DFT results

Cs2C3HO3N3·2H2O (Imm2); r²SCAN; elastic constant (C44) 7.1 GPa; elastic constant (C55) 4.8 GPa; elastic constant (C66) 5.6 GPa
CsS2SeTi (P-1, #2); r²SCAN+rVV10; electron density of states mass 4.1 m_e; effective density of conduction states at 300 K 2.1e+20 per cm³; distance to the next conduction band 0.14 eV; hole mass 1.6 m_e; hole density of states mass 3.4 m_e; effective density of valence states at 300 K 1.6e+20 per cm³
BaIn2Pd2 (I4/mmm, #139); r²SCAN; volume 24.8 Å³/atom
Ca5FeO6 (C2/m, #12); r²SCAN+U; electron effective mass 1.10 m_e
YIrGe (P-62m); r²SCAN; permittivity at 633 nm (ε1) 1.9; permittivity at 633 nm (ε2) 12
ZrTa2AlC2 (P63/mmc); r²SCAN; quadrupole coupling size (Ta) 763 MHz; highest NQR line (Ta) 164 MHz; field gradient Vzz (Al) -4.09 ×10²¹ V/m²; field gradient's asymmetry (Al) 0.00; quadrupole coupling size (Al) 14.5 MHz; highest NQR line (Al) 4.35 MHz
BeCrNd3S7 (P63, #173); r²SCAN; hole mass (in the ab plane) 1.4 m_e; hole mass (along c) 0.67 m_e
Cl6MoRb2 (R-3m, #166); r²SCAN+U+rVV10; density 3.27 g/cm³
C2H7BaO8P (P21/c, #14); r²SCAN+rVV10; field gradient Vzz (Ba) -5.10 ×10²¹ V/m²; field gradient's asymmetry (Ba) 0.70; quadrupole coupling size (Ba) 29.1 MHz; highest NQR line (Ba) 15.7 MHz; field gradient Vzz (P) 3.70 ×10²¹ V/m²; field gradient's asymmetry (P) 0.67
AsCaIr (Cmcm, #63); r²SCAN; plasma frequency 3.20 eV; rms Fermi velocity 5.19 ×10⁵ m/s; resistivity times mean free path 27.9 ×10⁻¹⁶ Ω m²; lowest plasma frequency 2.24 eV; highest plasma frequency 3.84 eV; resistivity times mean free path along best axis 19.9 ×10⁻¹⁶ Ω m²
Mg3TeO6 (P21/c); r²SCAN; distance to the next valence band 0.00 eV
PaPr2Rb2Se6 (C2/m, #12); r²SCAN+rVV10; site moments without 4f moments (Pa) 0.96 μB